DFT results

PBEsol predicts that trigonal F6 Tl2 Zr1 (space group #164) has a volume of 17 Å³ per atom.